alpha-GeTe, (0001) biaxial strain, ε = +0.75%
functional: r2SCAN
strain normal to the (0001) plane: -0.774 %

RuPd3 (Pm-3m)
functional: PBE
volume: 15 Å³ per atom